Computed values

When CsIrPtSi₂ in I4̄m2 is calculated with DFT-r2SCAN, the ρ_calc is 7.83 g/cm³, the energy above the lowest-energy combination of other phases is 68 meV per atom, the cohesive energy of the solid is 5.13 eV/atom and the N(E_F) is 0.22 per eV per atom.

We ran r2SCAN+rVV10 on PbTeO₄ in C2/c and found that its ρ_calc is 8.34 g/cm³, its energy above the lowest-energy combination of other phases is -49 meV per atom and its cohesive energy of the solid is 4.10 eV/atom.

We ran DFT-r2SCAN on SmRu₂Ge₂ in I4/mmm and found that its ρ_calc is 9.20 g/cm³, its energy above the lowest-energy combination of other phases is -104 meV per atom and its N(E_F) is 0.43 per eV per atom.

We ran DFT-r2SCAN on NbGa₂ in Cmmm and found that its ρ_calc is 7.99 g/cm³, its energy above the lowest-energy combination of other phases is 45 meV per atom, its cohesive energy of the solid is 4.37 eV/atom and its N(E_F) is 0.34 per eV per atom.

When NiAg₂Sn₃ in P6₃/mmc is calculated with r2SCAN+rVV10, the ρ_calc is 8.53 g/cm³, the energy above the lowest-energy combination of other phases is 67 meV per atom, the cohesive energy of the solid is 3.62 eV/atom and the N(E_F) is 0.34 per eV per atom.

We ran DFT-r2SCAN on Pt₃Ge in I4/mcm and found that its ρ_calc is 17.27 g/cm³, its energy above the lowest-energy combination of other phases is 262 meV per atom, its cohesive energy of the solid is 5.29 eV/atom and its N(E_F) is 0.51 per eV per atom.

When Ru₄Al₃ in R3̄ is calculated with DFT-r2SCAN, the ρ_calc is 8.58 g/cm³, the energy above the lowest-energy combination of other phases is 39 meV per atom, the cohesive energy of the solid is 5.71 eV/atom and the N(E_F) is 0.54 per eV per atom.

When NaCaPd₈Al₂ in P4/nmm is calculated with DFT-r2SCAN, the ρ_calc is 8.51 g/cm³, the energy above the lowest-energy combination of other phases is 92 meV per atom, the cohesive energy of the solid is 4.17 eV/atom and the N(E_F) is 0.34 per eV per atom.

When TlZr4Te5 in P-6m2 is calculated with r2SCAN+rVV10, the ρ_calc is 7.68 g/cm³, the energy above the lowest-energy combination of other phases is 12 meV per atom, the cohesive energy of the solid is 4.84 eV/atom and the N(E_F) is 0.41 per eV per atom.

We ran DFT-r2SCAN on Y₂ThSiON₄ in I4/mcm and found that its ρ_calc is 7.58 g/cm³, its energy above the lowest-energy combination of other phases is -12 meV per atom and its cohesive energy of the solid is 6.72 eV/atom.

We ran DFT-r2SCAN on HgTiTe₂ in P6₃/mmc and found that its ρ_calc is 7.04 g/cm³, its cohesive energy of the solid is 3.02 eV/atom and its N(E_F) is 0.31 per eV per atom.

We ran DFT-r2SCAN on Na₂ZnGeTe₄ in I4̄ and found that its ρ_calc is 4.29 g/cm³, its energy above the lowest-energy combination of other phases is 40 meV per atom and its cohesive energy of the solid is 2.67 eV/atom.

We ran DFT-r2SCAN on MnPd4In in P2/m and found that its ρ_calc is 10.51 g/cm³, its energy above the lowest-energy combination of other phases is 32 meV per atom, its cohesive energy of the solid is 4.16 eV/atom and its N(E_F) is 0.38 per eV per atom.

When CoAlGeO₅ in Cc (no spin) is calculated with DFT-r2SCAN, the ρ_calc is 5.50 g/cm³ and the cohesive energy of the solid is 5.39 eV/atom.

In the lab, TlVO3 (Pbcm) shows a density of 6.09 g/cm³ (290 K). We ran r2SCAN+U+rVV10 on TlVO₃ in Pnma and found that its ρ_calc is 6.13 g/cm³ and its energy above the lowest-energy combination of other phases is 19 meV per atom.

We ran r2SCAN+rVV10 on MgScInS₄ in P4₁22 and found that its ρ_calc is 3.38 g/cm³, its energy above the lowest-energy combination of other phases is 19 meV per atom and its cohesive energy of the solid is 4.53 eV/atom.

We ran rev-vdW-DF2 on RuOsS4 in P21/c and found that its ρ_calc is 7.75 g/cm³ and its energy above the lowest-energy combination of other phases is -1 meV per atom.

We ran DFT-r2SCAN on SmPt₄In in F4̄3m and found that its ρ_calc is 15.67 g/cm³, its energy above the lowest-energy combination of other phases is -4 meV per atom and its N(E_F) is 0.56 per eV per atom.

We ran DFT-r2SCAN on Mg6Ni16As7 in Fm-3m and found that its ρ_calc is 7.16 g/cm³, its energy above the lowest-energy combination of other phases is 8 meV per atom, its cohesive energy of the solid is 3.96 eV/atom and its N(E_F) is 0.42 per eV per atom.

Measurements on BaSnO3 (Pm-3m) find a density of 7.24 g/cm³. We ran DFT-r2SCAN on cubic BaSnO3 in Pm-3m and found that its ρ_calc is 7.16 g/cm³, its energy above the lowest-energy combination of other phases is -36 meV per atom and its cohesive energy of the solid is 5.23 eV/atom.

When Ba₃₂Y₁₅AgO₄₈F₁₆ in Cm is calculated with DFT-r2SCAN, the ρ_calc is 5.53 g/cm³, the energy above the lowest-energy combination of other phases is 7 meV per atom and the cohesive energy of the solid is 5.90 eV/atom.

When Ni₂₃CuSn₄Ge₂TeSe₃ in P4mm is calculated with DFT-r2SCAN, the ρ_calc is 8.94 g/cm³, the energy above the lowest-energy combination of other phases is 33 meV per atom, the cohesive energy of the solid is 4.34 eV/atom and the N(E_F) is 0.41 per eV per atom.

We ran DFT-r2SCAN on Ga₃AsS₃ in R3m and found that its ρ_calc is 4.17 g/cm³, its energy above the lowest-energy combination of other phases is 34 meV per atom and its cohesive energy of the solid is 3.57 eV/atom.

We ran DFT-HSE06 on La₁₇GdCu₆O₃₆ in C2/m and found that its ρ_calc is 6.54 g/cm³ and its energy above the lowest-energy combination of other phases is 30 meV per atom.

When Fe₁₆Ag₂Ga₅Te₄ in P4/mmm is calculated with DFT-r2SCAN, the ρ_calc is 7.64 g/cm³, the energy above the lowest-energy combination of other phases is 211 meV per atom, the cohesive energy of the solid is 3.79 eV/atom and the N(E_F) is 0.46 per eV per atom.

We ran DFT-r2SCAN on TiV₂Tc₂Co in P3̄m1 and found that its ρ_calc is 8.32 g/cm³, its energy above the lowest-energy combination of other phases is 35 meV per atom, its cohesive energy of the solid is 5.61 eV/atom and its N(E_F) is 0.42 per eV per atom.

When CaAl₃ in Cmcm is calculated with DFT-r2SCAN, the ρ_calc is 2.28 g/cm³, the cohesive energy of the solid is 3.46 eV/atom and the N(E_F) is 0.325 per eV per atom.

When CaMgSnS4 in P4122 is calculated with r2SCAN+rVV10, the ρ_calc is 3.18 g/cm³, the energy above the lowest-energy combination of other phases is 73 meV per atom and the cohesive energy of the solid is 4.16 eV/atom.

We ran DFT-r2SCAN on Li₄Ba₃Cu₂Ge₂SiS₁₂ in C2 and found that its ρ_calc is 3.48 g/cm³ and its cohesive energy of the solid is 4.17 eV/atom.

We ran r2SCAN+rVV10 on (NH4)2Cd(NH3)2(C2O4)Cl2 in P-1 and found that its ρ_calc is 1.72 g/cm³, its energy above the lowest-energy combination of other phases is 58 meV per atom and its cohesive energy of the solid is 3.81 eV/atom.

We ran r2SCAN+rVV10 on Nb₂WMoO₁₁ in P2₁/m and found that its ρ_calc is 5.46 g/cm³ and its cohesive energy of the solid is 6.45 eV/atom.

As measured, Sb2O3 (Pccn) has a density of 5.76 g/cm³ (valentinite, 298 K). As measured, Sb2O3 (phase not stated) has a cohesive energy of 4.0547 eV per atom (0 K). When orthorhombic Sb₂O₃ in Pccn is calculated with r2SCAN+rVV10, the ρ_calc is 5.94 g/cm³, the energy above the lowest-energy combination of other phases is -35 meV per atom and the cohesive energy of the solid is 4.28 eV/atom.